First-principles data

HSE predicts that the point defect Wᵢ in 4H-carborundum (4H polytype, charge +3, spin 1/2, about Cs symmetry, nucleus: C with 4 Si at 1.83 to 1.90 Å, 3.94 Å from the atom with the most spin, mean of 2 alike) has a ¹³C hyperfine tensor eigenvalue with the smallest absolute value of 12.7 MHz, a principal ¹³C hyperfine coupling constant of intermediate magnitude of 12.7 MHz, a principal ¹³C hyperfine coupling constant of largest magnitude of 18.0 MHz and a core-polarization contribution to the ¹³C isotropic hyperfine coupling constant of -1.47 MHz.